Computed values

optB86b-vdW on r2SCAN geometries gives a substitutional Ag impurity at the B site in ZrB<sub>2</sub> [No. 191] (rich limits from the elemental reference phases or the onset of spontaneous vacancy formation, neglecting secondary compound phases) (remark: not checked against measurements; may not be converged with the cell's size) a solution energy (Zr-rich, Ag from bulk Ag) of 3.91 eV and a solution energy (B-rich, Ag from bulk Ag) of 5.49 eV.
r2SCAN+rVV10 on r2SCAN geometries gives an additional nickel atom in the amorphous MgAl<sub>2</sub>O<sub>4</sub> matrix (charge state +1, E<sub>F</sub> at midgap, averaged over the lowest-energy site of each cell) (remark: not checked against measurements; a learned potential made the glass) a solution energy (against bulk Ni) of 1.50 eV and a solution energy (against a free Ni atom) of -3.35 eV.